Simulation summary

Compound  Space group  Theory  Result
V4MoRu3  Pmmm  DFT (r2SCAN)  local magnetic moment on Mo -0.23 Bohr magnetons
CsBeH3  C2/m  DFT (r2SCAN)  V_zz at the Cs nucleus -3.59 ×10²¹ V/m²; Cs quadrupolar asymmetry parameter η_Q 0.92; magnitude of C_Q(Cs) 0.298 MHz; highest Cs NQR frequency 0.058 MHz; V_zz at the Be nucleus 0.68 ×10²¹ V/m²; Be quadrupolar asymmetry parameter η_Q 0.34
NaTlReBr6  P-31c  hybrid DFT (HSE06)  calculated E_gap 2.45 eV
CoPtGe2  Pmc2_1  DFT (r2SCAN)  average interband ε₂ between 800 and 2500 nm 15
Tb2CoGe2  C2/m  DFT (r2SCAN)  average net Bader charge per Tb atom 1.47 e; average net Bader charge per Co atom -0.62 e; average net Bader charge per Ge atom -1.16 e
CaSc3Pt8  R3m  DFT (r2SCAN)  ΔE_f -1.00 eV atom⁻¹
orthorhombic tritantalum pentanitride  -  DFT (r2SCAN)  CBM effective mass 0.48 m0
MgNi5Al4  P4/mmm  DFT (r2SCAN)  real part ε_1 of the complex permittivity for 633 nm light -1.2; ε_2 at 633 nm 8.1
Pb3ZrTi2O9  Cm  DFT (r2SCAN)  electron DOS effective mass 3.3 m0; conduction band effective density of states N_c at room temperature 1.5e+20 cm^-3; E_CB2 − E_CB1 0.51 eV; effective mass of a hole (m*_h) 0.60 m0; m_h* (DOS) 1.0 m0; effective valence band density of states (300 K) 2.7e+19 cm^-3
Ag4InGa2  P1  DFT (r2SCAN)  ρλ figure of merit along the worst transport axis 21.2 ×10⁻¹⁶ Ω m²
Ba3NiON2  P4/mmm  DFT (r2SCAN)  compression modulus 68 GPa
LaMgTe2  Amm2  r²SCAN+rVV10  ΔE_f -1.38 eV atom⁻¹